Computed values

When WCaO₄ (100) (#141) (11.0 Å film) is calculated with r2SCAN+rVV10, the ionization potential (IP) is 7.89 eV.
We ran r2SCAN on the (100) surface of Ca2MgAsSb (Cmc21) (4.4 Å film) and found that its ionization potential (IP) is 3.58 eV.
We ran rVV10 on SrNaAs (110) (#216) (15.1 Å film) and found that its ionization potential (IP) is 3.77 eV.
We ran LDA on a neutral Zr-on-Te antisite defect (Zr_Te) in a sheet of ZrTeS₄ (36-atom cell) and found that its ionization potential (IP) is 6.56 eV.
When a (101̄0)-oriented film of RhAgRb₂Cl₆ (about 12 Å thick (on the ordered crystal's own axes)) is calculated with r2SCAN, the ionization potential (IP) is 5.10 eV.
We ran HSE06 on imiterite HgAg₂S₂ (010) (11.8 Å film) and found that its ionization potential (IP) is 6.00 eV.
We ran PBEsol on the (110) surface of ThIrBi (F-43m) (4.8 Å film) and found that its ionization potential (IP) is 3.43 eV.
We ran HSE06 on the (100) surface of Ra2MgF6 (I4/mmm) (6.1 Å film) and found that its ionization potential (IP) is 8.88 eV.
When the (100) surface of TiGeO4 (I-4m2) (5.6 Å film) is calculated with r2SCAN, the ionization potential (IP) is 7.01 eV.
When TlNaO₂ (101) (#141) (12.8 Å film) is calculated with r2SCAN+rVV10, the ionization potential (IP) is 4.91 eV.
We ran HISS on an atomically thin sheet of Sn₂ZrS₂Se₄ (#12) (2 layers) and found that its ionization potential (IP) is 6.80 eV.
We ran SOGGA on a (11-20) film of HgGeS (about 9 Å thick, with Si for the outermost Ge) and found that its ionization potential (IP) is 5.11 eV.
We ran HSE06 on CoPd₂K₂S₄ (110) (#69) (10.5 Å film) and found that its ionization potential (IP) is 4.59 eV.
We ran MVS on Al₄InAs₃Sb₂ (100) (#5) (18.8 Å film) and found that its ionization potential (IP) is 5.49 eV.
We ran PBEsol on Ge₂Si₅C (010) (#8) (7.3 Å film) and found that its ionization potential (IP) is 4.74 eV.
When Al₂Ca₃Ge₄ (110) (#12) (3.8 Å film) is calculated with PBEsol, the ionization potential (IP) is 3.46 eV.